{"compound": "amorphous MoO3 slab with a surface OH density of 4.1 per nm², modeling the native oxide on molybdenum", "system": "MoCl5 adsorbed on a full inhibitor layer of butylphosphonic acid (bound by BuPO3H2 + OH* → PC4H10O3* + H2O; 3.4 per nm²), lateral cell area: 1.46 nm²", "method": "transition-state theory on HSE06-D3(BJ)//r2SCAN+rVV10", "remark": "not checked against measurements; one patch of a glass that a learned potential made; with estimated vibrations", "Arrhenius E_a for molecular desorption at 400 °C [eV]": 0.87, "log10 of the molecular desorption rate constant in s⁻¹ at 250 °C": 9.0, "log10 of the molecular desorption rate constant in s⁻¹ at 400 °C": 10.9, "log10 of the molecular desorption rate constant in s⁻¹ at 550 °C": 12.0}
{"compound": "bare W(110) slab", "system": "MoCl5 adsorbed on a full inhibitor layer of phenol (bound by phenol → C6H5O* + ½ H2; 2.7 per nm²), less one molecule per cell,, lateral cell area: 1.48 nm²", "method": "transition-state theory on rev-vdW-DF2//r2SCAN+rVV10", "remark": "not checked against measurements; with estimated vibrations", "Arrhenius E_a for molecular desorption at 400 °C [eV]": 4.04, "log10 of the molecular desorption rate constant in s⁻¹ at 250 °C": -20.3, "log10 of the molecular desorption rate constant in s⁻¹ at 400 °C": -11.6, "log10 of the molecular desorption rate constant in s⁻¹ at 550 °C": -6.1}
{"compound": "amorphous Si3N4 surface with 4.3 NH2 nm⁻² and 4.3 NH nm⁻²", "system": "bis(cyclopentadienyl)dihydridomolybdenum adsorbed on a full inhibitor layer of acetic acid (bound by AcOH + NH2* → C2H3O2* + NH3; 4.3 per nm²), less one molecule per cell,, lateral cell area: 1.16 nm²", "method": "transition-state theory on ωB97M-V//r2SCAN+rVV10", "remark": "not checked against measurements; one patch of a glass that a learned potential made; the slab has a lower form; with estimated vibrations", "Arrhenius E_a for molecular desorption at 250 °C [eV]": 0.90, "log10 of the molecular desorption rate constant in s⁻¹ at 150 °C": 6.3, "log10 of the molecular desorption rate constant in s⁻¹ at 250 °C": 8.4, "log10 of the molecular desorption rate constant in s⁻¹ at 350 °C": 9.8}
{"compound": "methylated amorphous SiO2 as a model for SiOCH, with 2.8 Si–CH3 nm⁻² and 1.4 OH nm⁻²", "system": "dicobalt hexacarbonyl tert-butylacetylene adsorbed, lateral cell area: 1.45 nm²", "method": "transition-state theory on optB88-vdW//r2SCAN+rVV10", "remark": "not checked against measurements; one patch of a glass that a learned potential made; the slab may have a lower form", "Arrhenius E_a for molecular desorption at 250 °C [eV]": 0.86, "log10 of the molecular desorption rate constant in s⁻¹ at 150 °C": 8.2, "log10 of the molecular desorption rate constant in s⁻¹ at 250 °C": 10.2, "log10 of the molecular desorption rate constant in s⁻¹ at 350 °C": 11.5, "log10 of the molecular desorption rate constant in s⁻¹ at 450 °C": 12.4}